Computed values

1. CaRh$_{2}$O$_{4}$ in Pnma: DFT (r2SCAN) ρ 6.79 g cm⁻³, decomposition energy (negative if stable) -45 meV/atom, cohesive energy (E$_{coh}$) 5.14 eV atom⁻¹